Relaxed structures from a DFT study of an adlayer of Cp on Si/Ti-terminated Ti5Si3(0001)

They can include metastable forms and reference structures, such as a clean host or a free molecule. Learned potentials proposed many of the starting structures, and made any amorphous part.

A slab (C30H30Si36Ti54, net moment 1.2 μB), relaxed in rev-vdW-DF2 with the first 48 atoms held:
150
Lattice="12.894 0 0 -6.447 11.1665 0 0 0 27.5" pbc="T T F"
Si 6.447 0.807 6
Si 2.525 1.458 6
Si 10.369 1.458 6
Ti 0 1.858 6
Ti 4.838 2.793 6
Ti 8.056 2.793 6
Si 0 4.529 6
Si 3.922 5.18 6
Si 8.972 5.18 6
Ti 6.447 5.58 6
Ti -1.609 6.515 6
Ti 1.609 6.515 6
Si 6.447 8.251 6
Si -2.525 8.902 6
Si 2.525 8.902 6
Ti 0 9.303 6
Ti -4.838 10.237 6
Ti 4.838 10.237 6
Ti 4.298 0 7.276
Ti 8.596 0 7.276
Ti -2.149 3.722 7.276
Ti 2.149 3.722 7.276
Ti -4.298 7.444 7.276
Ti 4.298 7.444 7.276
Ti 1.609 0.929 8.552
Ti 11.285 0.929 8.552
Ti 6.447 1.864 8.552
Si 3.922 2.264 8.552
Si 8.972 2.264 8.552
Si 0 2.915 8.552
Ti 4.838 4.651 8.552
Ti 8.056 4.651 8.552
Ti 0 5.586 8.552
Si -2.525 5.987 8.552
Si 2.525 5.987 8.552
Si 6.447 6.637 8.552
Ti -1.609 8.373 8.552
Ti 1.609 8.373 8.552
Ti 6.447 9.308 8.552
Si -3.922 9.709 8.552
Si 3.922 9.709 8.552
Si 0 10.36 8.552
Ti 4.298 0 9.829
Ti 8.596 0 9.829
Ti -2.149 3.722 9.829
Ti 2.149 3.722 9.829
Ti -4.298 7.444 9.829
Ti 4.298 7.444 9.829
Ti 0 1.829 10.998
Ti 4.852 2.79 11.012
Ti 6.447 5.503 11.023
Ti -1.564 6.533 11.044
Ti 0.015 9.267 11.007
Si 2.55 1.473 11.149
Si 10.347 1.474 11.124
Ti 8.016 2.794 11.067
Si 3.891 5.186 11.118
Ti 1.583 6.545 11.065
Si -2.543 8.909 11.109
Si 2.584 8.93 11.145
Ti -4.87 10.244 11.078
Ti 4.899 10.254 11.057
Si 6.439 0.745 11.165
Si 0.001 4.494 11.204
Si 9.005 5.185 11.175
Si 6.464 8.183 11.227
Ti 8.64 0.018 12.497
Ti 2.161 3.736 12.477
Ti 10.729 3.711 12.486
Ti -4.228 7.416 12.508
Ti 4.311 7.389 12.505
Ti -2.201 11.115 12.489
Si 0 2.901 13.43
Si 3.849 2.206 13.483
Si -2.414 5.994 13.531
Si 6.503 6.535 13.457
Si 3.914 9.659 13.527
Si 0.007 10.453 13.451
Ti 1.507 0.86 13.575
Ti 11.361 0.866 13.574
Ti 6.416 1.963 13.564
Si 8.987 2.248 13.583
Ti 4.893 4.548 13.568
Si 2.548 5.982 13.57
Ti -1.503 8.388 13.568
Ti 1.541 8.373 13.556
Si -3.938 9.658 13.62
Ti 8.15 4.619 14.022
Ti 0.07 5.555 13.987
Ti 6.432 9.193 13.952
C -0.008 0.099 15.245
C 6.273 3.62 15.325
C 0.03 7.682 15.32
H 1.881 4.107 15.583
H 10.239 4.051 15.573
H 6.533 10.201 15.627
H -0.778 3.874 15.743
H 7.18 4.175 15.671
H -0.035 6.616 15.654
H 7.231 7.41 15.703
H 4.537 7.606 15.673
H 10.686 0.345 15.793
H 2.18 0.512 15.78
H 7.018 1.522 15.804
C 6.185 2.242 15.836
H 2.22 8.03 15.816
C -1.116 8.439 15.843
C 1.191 8.419 15.832
C 11.711 0.739 15.884
C 1.127 0.836 15.864
C 5.062 4.265 15.862
H 4.934 5.355 15.91
H 9.084 6.457 15.942
H -2.143 8.046 15.875
C 9.34 4.23 16.154
C -0.199 4.663 16.221
C 1.234 4.764 16.158
C 6.655 8.218 16.152
C 5.217 8.229 16.25
C 8.74 5.517 16.373
C -0.656 9.553 16.546
C 0.76 9.55 16.53
C 5.006 2.091 16.568
C 4.326 3.329 16.595
C -0.77 1.687 16.806
C 0.653 1.738 16.801
H 4.655 1.171 17.031
H -1.289 10.301 17.019
H 1.408 10.305 16.976
H 3.385 3.525 17.104
C 8.84 3.355 17.159
C 1.641 5.593 17.231
H 9.082 2.296 17.251
C 4.872 9.036 17.348
C 7.152 8.995 17.259
H 11.475 2.299 17.431
H 1.255 2.396 17.424
C -0.634 5.405 17.364
C 7.882 5.398 17.501
H 2.667 5.888 17.457
H -4.688 9.179 17.47
H -1.671 5.534 17.671
H 3.857 9.254 17.683
H 7.264 6.195 17.909
C 7.959 4.077 17.981
C 0.496 5.971 17.968
C 6.063 9.493 17.97
H 7.384 3.671 18.811
H 0.489 6.636 18.831
H 6.112 10.157 18.832

A slab (C30H30Si36Ti54, net moment 1.2 μB), relaxed in rev-vdW-DF2 with the first 48 atoms held:
150
Lattice="12.894 0 0 -6.447 11.1665 0 0 0 27.5" pbc="T T F"
Si 6.447 0.807 6
Si 2.525 1.458 6
Si 10.369 1.458 6
Ti 0 1.858 6
Ti 4.838 2.793 6
Ti 8.056 2.793 6
Si 0 4.529 6
Si 3.922 5.18 6
Si 8.972 5.18 6
Ti 6.447 5.58 6
Ti -1.609 6.515 6
Ti 1.609 6.515 6
Si 6.447 8.251 6
Si -2.525 8.902 6
Si 2.525 8.902 6
Ti 0 9.303 6
Ti -4.838 10.237 6
Ti 4.838 10.237 6
Ti 4.298 0 7.276
Ti 8.596 0 7.276
Ti -2.149 3.722 7.276
Ti 2.149 3.722 7.276
Ti -4.298 7.444 7.276
Ti 4.298 7.444 7.276
Ti 1.609 0.929 8.552
Ti 11.285 0.929 8.552
Ti 6.447 1.864 8.552
Si 3.922 2.264 8.552
Si 8.972 2.264 8.552
Si 0 2.915 8.552
Ti 4.838 4.651 8.552
Ti 8.056 4.651 8.552
Ti 0 5.586 8.552
Si -2.525 5.987 8.552
Si 2.525 5.987 8.552
Si 6.447 6.637 8.552
Ti -1.609 8.373 8.552
Ti 1.609 8.373 8.552
Ti 6.447 9.308 8.552
Si -3.922 9.709 8.552
Si 3.922 9.709 8.552
Si 0 10.36 8.552
Ti 4.298 0 9.829
Ti 8.596 0 9.829
Ti -2.149 3.722 9.829
Ti 2.149 3.722 9.829
Ti -4.298 7.444 9.829
Ti 4.298 7.444 9.829
Ti 0 1.806 10.987
Ti 6.447 5.528 10.987
Ti 0 9.25 10.987
Si 2.553 1.463 11.123
Si 10.342 1.462 11.121
Ti 4.873 2.797 11.065
Ti 8.021 2.798 11.067
Si 3.894 5.185 11.122
Si 8.999 5.185 11.122
Ti -1.574 6.52 11.066
Ti 1.573 6.52 11.067
Si -2.553 8.907 11.122
Si 2.552 8.907 11.121
Ti -4.873 10.242 11.066
Ti 4.873 10.242 11.067
Si 6.447 0.745 11.232
Si -0.001 4.468 11.232
Si 6.446 8.19 11.232
Ti 2.197 3.687 12.489
Ti 10.694 3.684 12.489
Ti -4.249 7.408 12.489
Ti 4.247 7.407 12.489
Ti -2.198 11.129 12.489
Ti 2.199 11.13 12.49
Si -0.001 2.885 13.387
Si 6.446 6.607 13.387
Si 0.001 10.329 13.387
Ti 1.533 0.862 13.57
Ti 11.359 0.863 13.57
Si 3.918 2.212 13.575
Si 8.972 2.213 13.583
Ti 4.913 4.584 13.569
Ti 7.981 4.586 13.57
Si -2.528 5.935 13.577
Si 2.526 5.934 13.582
Ti -1.532 8.306 13.57
Ti 1.536 8.308 13.57
Si -3.919 9.657 13.579
Si 3.921 9.657 13.58
Ti 6.446 1.785 13.944
Ti -0.003 5.507 13.944
Ti 6.448 9.229 13.944
C -0.003 0.149 15.22
C 6.449 3.871 15.219
C 0.004 7.594 15.219
H 5.043 0.185 15.58
H 7.763 0.176 15.583
H 6.467 2.812 15.595
H -1.386 3.903 15.571
H 1.334 3.904 15.592
H 0.013 6.534 15.596
H 5.117 7.62 15.583
H 7.838 7.631 15.581
H 6.43 10.256 15.596
H 2.195 0.458 15.773
H 10.694 0.477 15.769
H 4.249 4.178 15.768
H 8.644 4.2 15.773
H -2.193 7.911 15.774
H 2.202 7.913 15.767
C 1.156 0.818 15.87
C 11.736 0.829 15.867
C 5.288 4.538 15.868
C 7.602 4.553 15.868
C -1.152 8.266 15.871
C 1.161 8.27 15.865
C 5.684 0.867 16.136
C 7.125 0.865 16.134
C -0.751 4.589 16.129
C 0.69 4.588 16.142
C 5.755 8.309 16.134
C 7.196 8.311 16.137
C -0.711 1.708 16.836
C 0.715 1.702 16.837
C 5.726 5.424 16.835
C 7.152 5.431 16.837
C -0.707 9.149 16.838
C 0.719 9.15 16.835
C -1.181 5.361 17.241
C 5.267 1.639 17.252
C 7.549 1.634 17.253
C 1.101 5.357 17.263
C 5.331 9.078 17.252
C 7.613 9.083 17.253
H 4.232 1.858 17.516
H 8.585 1.852 17.512
H -1.335 2.312 17.492
H 1.344 2.3 17.494
H -2.219 5.58 17.494
H 2.134 5.576 17.534
H 5.096 6.021 17.491
H 7.775 6.034 17.494
H -4.247 9.303 17.518
H 4.294 9.294 17.511
H -1.333 9.749 17.495
H 1.346 9.75 17.491
C 6.41 2.091 17.938
C -0.046 5.813 17.938
C 6.469 9.534 17.939
H 6.411 2.744 18.809
H -0.053 6.466 18.809
H 6.467 10.187 18.81

A slab (C35H35Si36Ti54, net moment 1.2 μB), relaxed in rev-vdW-DF2 with the first 48 atoms held:
160
Lattice="12.894 0 0 -6.447 11.1665 0 0 0 27.5" pbc="T T F"
Si 6.447 0.807 6
Si 2.525 1.458 6
Si 10.369 1.458 6
Ti 0 1.858 6
Ti 4.838 2.793 6
Ti 8.056 2.793 6
Si 0 4.529 6
Si 3.922 5.18 6
Si 8.972 5.18 6
Ti 6.447 5.58 6
Ti -1.609 6.515 6
Ti 1.609 6.515 6
Si 6.447 8.251 6
Si -2.525 8.902 6
Si 2.525 8.902 6
Ti 0 9.303 6
Ti -4.838 10.237 6
Ti 4.838 10.237 6
Ti 4.298 0 7.276
Ti 8.596 0 7.276
Ti -2.149 3.722 7.276
Ti 2.149 3.722 7.276
Ti -4.298 7.444 7.276
Ti 4.298 7.444 7.276
Ti 1.609 0.929 8.552
Ti 11.285 0.929 8.552
Ti 6.447 1.864 8.552
Si 3.922 2.264 8.552
Si 8.972 2.264 8.552
Si 0 2.915 8.552
Ti 4.838 4.651 8.552
Ti 8.056 4.651 8.552
Ti 0 5.586 8.552
Si -2.525 5.987 8.552
Si 2.525 5.987 8.552
Si 6.447 6.637 8.552
Ti -1.609 8.373 8.552
Ti 1.609 8.373 8.552
Ti 6.447 9.308 8.552
Si -3.922 9.709 8.552
Si 3.922 9.709 8.552
Si 0 10.36 8.552
Ti 4.298 0 9.829
Ti 8.596 0 9.829
Ti -2.149 3.722 9.829
Ti 2.149 3.722 9.829
Ti -4.298 7.444 9.829
Ti 4.298 7.444 9.829
Ti 1.577 6.542 10.939
Ti 0.004 1.786 10.985
Ti 8.072 2.834 11.007
Si 0.005 4.516 11.018
Ti 6.466 5.475 11.047
Ti -1.537 6.583 10.979
Si 2.52 8.924 10.991
Ti -0.032 9.277 11.049
Ti 4.869 10.261 10.99
Si 10.366 1.475 11.128
Ti 4.847 2.806 11.051
Si 6.426 8.202 11.138
Ti -4.909 10.263 11.069
Si 6.486 0.79 11.207
Si 9.053 5.228 11.158
Si -2.591 8.918 11.214
Si 2.545 1.496 11.276
Si 3.853 5.197 11.294
Ti 4.344 0.008 12.478
Ti -1.889 3.668 12.526
Ti 4.146 7.764 12.547
Ti 2.372 10.998 12.508
Ti 1.835 3.676 12.616
Ti 8.512 7.403 12.671
Si 9.162 2.196 13.287
Si -2.517 5.93 13.313
Si 2.56 5.984 13.281
Ti 1.501 8.379 13.349
Ti 11.581 0.828 13.355
Si 3.825 2.262 13.42
Ti -0.009 5.787 13.369
Si 6.154 6.591 13.381
Si -3.837 9.706 13.426
Si 0.085 10.534 13.404
Ti 8 4.726 13.512
Ti 6.49 9.284 13.569
Ti 6.5 1.997 13.743
Ti -1.379 8.308 13.696
Ti 4.622 4.598 13.973
Ti 1.644 0.915 14.079
Si -0.079 3.11 14.346
Si 3.854 9.779 14.254
C 8.313 6.718 14.965
C -4.613 8.243 15.023
C 0.409 7.364 15.152
H 3.233 0.426 15.254
C 6.905 6.302 15.277
H 0.315 0.381 15.373
C -0.893 6.743 15.431
C 0.224 8.812 15.38
C 7.448 3.212 15.459
H 2.25 4.072 15.478
H 1.318 6.875 15.532
H -3.761 8.735 15.494
C 6.011 3.253 15.588
H 8.147 4.058 15.59
H 9.075 6.262 15.612
C 6.164 7.537 15.623
C 7.012 8.626 15.646
C 7.858 1.866 15.709
H -1.012 5.69 15.693
H 3.533 6.432 15.656
H 1.066 9.431 15.702
H 8.87 1.494 15.791
C 5.581 1.932 15.927
H 10.066 3.105 15.86
H 5.438 4.15 15.887
C -1.106 8.997 15.92
C 6.709 1.093 15.986
H 6.727 5.499 15.992
H 5.146 7.51 15.988
C -1.745 7.755 15.985
C 2.533 0.308 16.11
C 1.11 0.565 16.181
H 4.557 1.67 16.157
C 3.065 4.299 16.158
C 3.8 5.53 16.208
H 6.863 9.56 16.188
H 6.724 0.051 16.284
C -0.623 3.346 16.296
C 3.934 9.847 16.288
H -1.517 9.935 16.276
H 4.943 9.438 16.432
H 10.917 0.889 16.491
C 10.818 3.584 16.476
H -2.69 7.553 16.475
H -0.343 2.317 16.592
C 10.313 0.052 16.842
H 2.779 8.017 17.032
C 2.952 9.09 17.105
C 3.383 3.559 17.314
C -0.004 4.237 17.322
C 2.981 0.039 17.412
C 4.552 5.514 17.433
C 0.719 0.39 17.531
H 1.061 4.287 17.525
C -2.28 4.475 17.49
H 2.974 2.584 17.574
H -2.43 11.087 17.725
C 9.393 0.093 17.848
H 5.199 6.308 17.802
H 12.596 0.433 17.912
H 9.647 4.825 17.857
C -0.989 4.866 18.025
C 2.377 9.937 18.01
C 4.29 4.309 18.093
C 1.867 0.089 18.279
H 9.118 0.974 18.428
H 1.626 9.664 18.752
H -0.836 5.551 18.86
H 4.729 3.996 19.04
H -4.55 11.109 19.357

A slab (C35H35Si36Ti54, net moment 1.2 μB), relaxed in rev-vdW-DF2 with the first 48 atoms held:
160
Lattice="12.894 0 0 -6.447 11.1665 0 0 0 27.5" pbc="T T F"
Si 6.447 0.807 6
Si 2.525 1.458 6
Si 10.369 1.458 6
Ti 0 1.858 6
Ti 4.838 2.793 6
Ti 8.056 2.793 6
Si 0 4.529 6
Si 3.922 5.18 6
Si 8.972 5.18 6
Ti 6.447 5.58 6
Ti -1.609 6.515 6
Ti 1.609 6.515 6
Si 6.447 8.251 6
Si -2.525 8.902 6
Si 2.525 8.902 6
Ti 0 9.303 6
Ti -4.838 10.237 6
Ti 4.838 10.237 6
Ti 4.298 0 7.276
Ti 8.596 0 7.276
Ti -2.149 3.722 7.276
Ti 2.149 3.722 7.276
Ti -4.298 7.444 7.276
Ti 4.298 7.444 7.276
Ti 1.609 0.929 8.552
Ti 11.285 0.929 8.552
Ti 6.447 1.864 8.552
Si 3.922 2.264 8.552
Si 8.972 2.264 8.552
Si 0 2.915 8.552
Ti 4.838 4.651 8.552
Ti 8.056 4.651 8.552
Ti 0 5.586 8.552
Si -2.525 5.987 8.552
Si 2.525 5.987 8.552
Si 6.447 6.637 8.552
Ti -1.609 8.373 8.552
Ti 1.609 8.373 8.552
Ti 6.447 9.308 8.552
Si -3.922 9.709 8.552
Si 3.922 9.709 8.552
Si 0 10.36 8.552
Ti 4.298 0 9.829
Ti 8.596 0 9.829
Ti -2.149 3.722 9.829
Ti 2.149 3.722 9.829
Ti -4.298 7.444 9.829
Ti 4.298 7.444 9.829
Ti 0.005 1.809 10.974
Ti 8.067 2.805 11.01
Ti 6.455 5.521 11.006
Ti 1.549 6.508 11.003
Si 2.507 8.882 11.03
Ti -0.045 9.284 11.013
Ti 4.879 10.243 11.011
Ti -4.91 10.258 11.033
Si 2.551 1.476 11.083
Ti 4.883 2.836 11.11
Si 9.024 5.204 11.078
Ti -1.558 6.543 11.092
Si 6.472 0.775 11.22
Si 10.35 1.435 11.174
Si -0.003 4.465 11.224
Si 6.397 8.198 11.241
Si -2.607 8.921 11.194
Si 3.88 5.241 11.284
Ti 4.234 0.064 12.464
Ti 2.182 3.655 12.494
Ti 10.726 3.738 12.487
Ti 8.516 7.372 12.492
Ti 4.148 7.704 12.603
Ti 2.367 10.893 12.557
Si 9.127 2.074 13.324
Ti 7.903 4.522 13.34
Si 0.006 10.526 13.324
Si -0.02 2.856 13.395
Si 2.42 5.978 13.444
Ti 1.328 8.258 13.366
Ti 11.453 0.686 13.514
Ti 1.562 0.856 13.525
Si -2.639 5.966 13.544
Si 6.312 6.553 13.462
Si -3.911 9.643 13.47
Si 3.952 2.245 13.586
Ti -1.598 8.393 13.688
Ti 6.566 1.933 13.829
Ti -0.104 5.471 13.913
Ti 6.471 9.184 13.912
Ti 4.675 4.674 14.029
Si 3.628 9.511 14.422
C 0.142 0.059 15.158
C -0.341 7.605 15.446
C -0.11 9.031 15.407
C 7.613 3.316 15.467
H 10.675 3.56 15.478
H 8.299 4.184 15.488
H 3.939 6.499 15.534
H 0.87 9.492 15.547
H 10.852 0.475 15.637
C 6.189 3.387 15.587
H 0.449 3.843 15.588
H 6.696 10.154 15.576
H 2.345 0.36 15.694
H 2.473 4.197 15.698
H 8.047 6.477 15.715
H 0.444 6.888 15.712
H 5.793 7.936 15.688
C -1.364 9.674 15.689
H -1.536 10.742 15.749
C 1.312 0.731 15.803
C 11.907 0.746 15.821
C 8.019 1.988 15.809
H 5.697 4.357 15.82
C -1.729 7.408 15.796
H 9.042 1.647 15.924
C -2.337 8.682 15.916
C 5.737 2.091 16.012
C 6.863 1.243 16.127
C -0.268 4.531 16.067
H -2.161 6.469 16.127
C -1.671 4.163 16.197
C 4.155 5.637 16.167
C 6.741 8.265 16.166
H -3.374 8.85 16.189
H 4.711 1.849 16.265
C 3.335 4.463 16.303
C 7.745 7.239 16.429
H 6.878 0.22 16.485
C 3.359 9.313 16.455
H 2.477 7.204 16.563
H 4.4 9.025 16.696
C -0.544 1.558 16.846
C 0.877 1.557 16.825
C 2.456 8.224 16.931
C 0.095 5.15 17.325
C 4.99 5.709 17.333
C 2.962 10.463 17.316
H 9.906 0.261 17.352
C -2.133 4.619 17.423
C 6.656 9.028 17.415
H 1.504 2.136 17.499
H -1.159 2.152 17.518
C 3.708 3.837 17.512
H 5.716 6.486 17.549
H 1.099 5.476 17.594
H 5.99 9.867 17.614
C 8.253 7.417 17.698
H 9.744 4.514 17.803
H 3.294 2.912 17.91
C 1.659 8.686 17.934
C 4.707 4.608 18.142
C -1.036 5.226 18.121
H -3.846 6.83 18.156
C 1.972 10.077 18.172
C 7.585 8.534 18.305
H 0.905 8.105 18.466
H 1.517 10.704 18.939
H 5.195 4.372 19.087
H -1.087 5.67 19.115
H -5.114 8.925 19.302

A slab (C35H35Si36Ti54, net moment 1.2 μB), relaxed in rev-vdW-DF2 with the first 48 atoms held:
160
Lattice="12.894 0 0 -6.447 11.1665 0 0 0 27.5" pbc="T T F"
Si 6.447 0.807 6
Si 2.525 1.458 6
Si 10.369 1.458 6
Ti 0 1.858 6
Ti 4.838 2.793 6
Ti 8.056 2.793 6
Si 0 4.529 6
Si 3.922 5.18 6
Si 8.972 5.18 6
Ti 6.447 5.58 6
Ti -1.609 6.515 6
Ti 1.609 6.515 6
Si 6.447 8.251 6
Si -2.525 8.902 6
Si 2.525 8.902 6
Ti 0 9.303 6
Ti -4.838 10.237 6
Ti 4.838 10.237 6
Ti 4.298 0 7.276
Ti 8.596 0 7.276
Ti -2.149 3.722 7.276
Ti 2.149 3.722 7.276
Ti -4.298 7.444 7.276
Ti 4.298 7.444 7.276
Ti 1.609 0.929 8.552
Ti 11.285 0.929 8.552
Ti 6.447 1.864 8.552
Si 3.922 2.264 8.552
Si 8.972 2.264 8.552
Si 0 2.915 8.552
Ti 4.838 4.651 8.552
Ti 8.056 4.651 8.552
Ti 0 5.586 8.552
Si -2.525 5.987 8.552
Si 2.525 5.987 8.552
Si 6.447 6.637 8.552
Ti -1.609 8.373 8.552
Ti 1.609 8.373 8.552
Ti 6.447 9.308 8.552
Si -3.922 9.709 8.552
Si 3.922 9.709 8.552
Si 0 10.36 8.552
Ti 4.298 0 9.829
Ti 8.596 0 9.829
Ti -2.149 3.722 9.829
Ti 2.149 3.722 9.829
Ti -4.298 7.444 9.829
Ti 4.298 7.444 9.829
Ti 0.008 1.793 11.005
Ti 4.892 2.835 11.048
Ti 8.048 2.808 11.002
Si -0.007 4.523 11.024
Ti 1.562 6.545 10.955
Ti -1.582 6.565 11.009
Si 2.539 8.903 11.024
Ti 4.861 10.275 10.995
Si 10.36 1.471 11.15
Si 9.023 5.203 11.134
Ti 6.436 5.566 11.139
Si 6.414 8.26 11.067
Ti -0.029 9.24 11.059
Ti -4.891 10.294 11.055
Si 6.473 0.758 11.213
Si -2.607 8.93 11.211
Si 2.557 1.522 11.26
Si 3.852 5.229 11.325
Ti 4.286 0.007 12.468
Ti -1.889 3.667 12.538
Ti 8.43 7.414 12.488
Ti 2.328 10.963 12.521
Ti 1.852 3.704 12.605
Ti 4.269 7.685 12.59
Si 9.178 2.143 13.295
Ti 11.556 0.836 13.404
Si 3.853 2.294 13.381
Ti 7.943 4.518 13.381
Ti -0.067 5.826 13.351
Si -2.709 5.896 13.36
Si 2.507 6.016 13.359
Ti 1.497 8.341 13.357
Si 0.016 10.508 13.444
Ti 6.452 9.415 13.458
Si -3.874 9.642 13.499
Ti 6.507 2.009 13.685
Ti -1.565 8.326 13.712
Ti 4.641 4.702 13.939
Si 6.384 6.703 13.917
Ti 1.719 0.933 14.105
Si 3.854 9.739 14.239
Si -0.023 3.091 14.326
C 0.095 7.649 15.238
H 3.371 0.39 15.289
C 7.621 3.189 15.405
C 6.229 3.559 15.4
C -1.02 6.731 15.372
H 0.567 0.1 15.497
H 8.467 3.892 15.508
H 2.898 4.396 15.525
H -0.942 5.642 15.488
H 1.127 7.33 15.462
C -0.406 8.957 15.642
C 7.698 1.794 15.737
C 5.478 2.382 15.741
H 5.848 4.556 15.687
H 3.016 7.131 15.745
H 6.254 9.334 15.672
C -2.153 7.472 15.836
H 8.61 1.225 15.873
C 6.383 1.317 15.942
C 6.401 7.057 15.914
H 0.264 9.759 15.934
H 4.42 2.359 15.964
C -1.78 8.822 15.998
H 5.324 6.899 16.135
H -3.126 7.045 16.052
C 6.816 8.47 16.065
C 2.723 0.626 16.159
H 10.254 2.989 16.186
C 3.591 4.986 16.157
H 6.107 0.322 16.268
C 1.288 0.54 16.252
H 11.583 0.473 16.346
C -0.406 3.368 16.272
C 3.759 9.825 16.252
H -2.425 9.62 16.36
C 3.297 6.377 16.476
H 4.464 9.005 16.481
H -0.061 2.364 16.592
C -1.833 3.569 16.625
C 4.241 11.147 16.72
C 7.262 6.336 16.873
C 7.792 8.561 17.025
H 1.931 8.705 17.021
C 2.509 9.624 17.021
C 0.317 4.342 17.134
H 7.198 5.274 17.097
H 1.399 4.437 17.184
C 4.015 4.407 17.427
H -4.632 9.474 17.383
C 3.222 0.805 17.463
C 8.048 7.238 17.536
C 0.942 0.665 17.619
H 4.195 3.356 17.628
C -1.925 4.52 17.599
C 9.83 0.476 17.66
H 4.269 0.901 17.741
C 3.615 6.619 17.804
C -0.59 4.992 17.921
C 2.312 10.688 17.856
H -0.058 0.614 18.038
H 10.049 4.865 18.073
H 9.922 1.438 18.166
C 2.126 0.84 18.349
H 8.749 7.011 18.339
H 3.584 7.584 18.308
C 4.048 5.393 18.392
H 1.499 10.798 18.574
H -0.353 5.74 18.678
H 2.184 1.019 19.422
H 4.34 5.255 19.432
